(2×1) dimer reconstruction of silicon (100) bearing one chemisorbed hydrogen atom on each dimer atom, reaction Si-H* + SiMe3(NHSiMe3) → Si-SiMe3* + SiMe3(NH2) (ligand exchange on a hydrogen-ended surface), 1.18 nm² surface cell by r²SCAN+rVV10 (remark: its k-points omit Γ, so the gap may be too wide) -> lowest unoccupied level of the slab (after the step, with any gaseous product gone, relative to vacuum) -3.25 eV
α-cristobalite SiO2(101) surface with 4.9 single silanol groups/nm², reaction O-Si(OEt)3* + H → O-Si(OEt)2(OCHMe)* + H2 (hydrogen abstraction by a radical; following O-H* + Si(OEt)4 → O-Si(OEt)3* + EtOH; the grafted Si is bonded to one O of the surface), 1.63 nm² surface cell by HSE06-D3(BJ)//r²SCAN+rVV10 -> lowest unoccupied level of the slab (after the step, with any gaseous product gone, relative to vacuum) -1.25 eV
Si0.5Ge0.5(100)-(2×1), with one H on each dimer atom, etch step (*GeH)(*Si)2SiF + HF(g) + H2O(g) → (*GeH)(*Si)SiF2 + *SiH + H2O(g) (HF breaking the Si-Si back bond, with H2O as the proton's relay), at the Si that starts bonded to F at 1.62, Si at 2.35, Si at 2.36 and Ge at 2.46 Å, whose 2.36 Å bond breaks, 1.22 nm² cell by r²SCAN+rVV10 (remark: its k-points omit Γ, so the gap may be too wide; one random arrangement of the alloy) -> lowest unoccupied level of the slab (after the step, with any gaseous product gone, relative to vacuum) -3.62 eV
Ge(110), with one H on each top Ge atom, etch step (*Ge)(*GeH)2GeH + H2O(g) + H2O(g) → (*Ge)(*GeH)GeH(OH) + *GeH2 + H2O(g) (H2O breaking the Ge-Ge chain bond, with a second H2O as the proton's relay), 1.36 nm² cell by HSE06-D3(BJ)//r²SCAN+rVV10 (remark: its k-points omit Γ, so the gap may be too wide) -> lowest unoccupied level of the slab (after the step, with any gaseous product gone, relative to vacuum) -2.90 eV